Calculated properties

formula	space group	case	method	remark	result	experiment
VSnS₂Se₂	Pm	atomically thin sheet, 1L	PBE+D3(BJ)	doubtful	workfunction 5.38 eV	-
TiMo	-	(010)-oriented slab, thickness ≈ 12 Å, indexed as {110} in the underlying cubic cell, Ta substituted for the outermost Ti	r2SCAN	-	density of electronic states g(E) within roughly 0.2 eV on either side of the Fermi level 1.054 states/eV per atom	-
rock-salt LiH (1 1 0) surface	-	14.1-Å-thick slab	HSE06	-	VBM depth below vacuum 5.02 eV	-
PbZr₃O₈	Cmmm	-	SevenNet-0+D3(BJ) (machine-learned potential)	-	enthalpy of formation -2.75 eV/atom	-
MnP-type PdGe	Pnma	(010) surface, 7.1 Å film	r2SCAN+rVV10	doubtful: it includes the strain energy of another functional's geometry	surface energy 1.47 J/m²	-
Ca2NH	P-3m1	C substituting for N, 1 in 9	PBE	-	total magnetic moment per cell 1 μ_B	-
ordered Sn₀.₅Si₀.₅O₂ (1 0 0) surface	P-42₁m	6.8-Å-thick slab	HSE06@PBE	-	VBM depth below vacuum 9.06 eV	-
TiSn2S6	C2/m	-	PET-OMat-S+D3(BJ) (machine-learned potential)	-	compression modulus 40 GPa	-
Ti₂NbVO₈	P1	-	LDA	-	unit-cell parameter a 3.764 Å; cell parameter along the b axis 6.385 Å; cell length c 6.459 Å	-
NaI₃O₈	P-4	-	PBE	-	volume 17.2 Å³/atom	-
awaruite (FeNi₃)	-	-	EAM (force field)	doubtful: the cell and its end members may not have kept one structure	alloy formation energy referenced to the Fm-3m phases of iron and nickel -102.6 meV/atom	-
orthorhombic MgGeN₂	Pna2₁	C substituting for N (site 2 of 2), x_C = 6.25%	LDA	-	total magnetic moment per cell 1 μ_B; highest spin moment of any atom 0.333 μ_B	-
Ga₃As₂Sb (0 1 0) surface	Imm2	18.6-Å-thick slab	r2SCAN	-	E_vac − E_CBM 3.94 eV	-
NbSe₂	P6₃/mmc	atomically thin sheet, 3 monolayers	PBE+D3(BJ)	-	average nearest-neighbor distance 2.594 Å; vertical height h between the lowest and highest atoms 16.03 Å; avg. interlayer spacing 6.328 Å	-
ZrTe₅	Cmcm	atomically thin sheet, 2 monolayers	PBE+D3(BJ)	doubtful: so small a gap may close between the k-points	computed band-gap energy 0.06 eV	ZrTe5 (Cmcm): band gap 0.08 eV (monolayer, 2D topological insulator gap, at surface step edge)
KCoMnAs₂	I-4m2	-	PBEsol	-	unit-cell parameter a 3.775 Å; cell length c 13.60 Å; mass density 5.188 g cm⁻³; average nearest-neighbor distance 2.534 Å; shortest nearest-neighbor distance 2.327 Å	-